Simulation summary

Compound	Symmetry	Functional	Remark	Enthalpy of formation [eV atom⁻¹]
orthorhombic LaPt₂Au₂	Immm, no. 71	optB88-vdW	doubtful: it includes the strain energy of another functional's geometry	-0.62